| formula | space group | method | result |
|---|---|---|---|
| quadruple perovskite SrCu3Fe4O12 | #204 | r2SCAN+U | K0 198 GPa |
| Sc2Pd9Au | P4/mmm | DFT-r2SCAN | ρλ along the worst axis 18.2 ×10⁻¹⁶ Ω m² |
| ordered Mg2Ga0.5Al0.5 | #38 | DFT-r2SCAN | ε″ (interband, 0.5 eV) 108; ε″ (interband, 0.75 eV) 73; ε″ (interband, 1 eV) 58; ε″ (interband, 1.25 eV) 41; ε″ (interband, 1.5 eV) 45; ε″ (interband, 2 eV) 20 |
| Rb2PdI2Br4 | #139 | r2SCAN+rVV10 | K0 19 GPa |
| As10Te3 | R-3m | r2SCAN+rVV10 | ρλ along the worst axis 135 ×10⁻¹⁶ Ω m² |
| Ni4PdIn | F-43m | DFT-r2SCAN | 400–700 nm absorption cross section per volume of a sphere in water in the small-particle limit 19 μm²/μm³; 700–1350 nm absorption cross section per volume of a sphere in water in the small-particle limit 4.6 μm²/μm³ |
| La12YCo7 | #148 | DFT-r2SCAN | formation enthalpy 0.0 eV atom⁻¹ |
| Cs2CdCr4O14·2H2O | #2 | DFT-r2SCAN | elastic stiffness C11 30.1 GPa; elastic stiffness C12 13.8 GPa; elastic stiffness C13 18.7 GPa; elastic stiffness C22 35.2 GPa; elastic stiffness C23 20.8 GPa; elastic stiffness C33 46.8 GPa |
| Sc5TiAs6 | #12 | DFT-r2SCAN | mean net atomic charge of Sc from Bader analysis 1.65 e; mean net atomic charge of Ti from Bader analysis 1.57 e; mean net atomic charge of As from Bader analysis -1.64 e |
| Sr3Sn2MoO9 | C2/m | r2SCAN+U | electron effective mass 2.40 m0 |
| cubic perovskite SrSiO3 | - | DFT-r2SCAN | silicon 3p occupation number per atom 0.9; occupied Si 3p band centre relative to the VBM -6.07 eV; oxygen 2p occupation number per atom 5.2; occupied O 2p band centre relative to the VBM -2.91 eV |
| KCuSbCl6 | #1 | r2SCAN+rVV10 | energy above hull (E_hull) 51 meV/atom; energy of cohesion 2.98 eV atom⁻¹; mass per unit volume 3.03 g/cc; DFT+SOC formation energy -1.229 eV atom⁻¹ |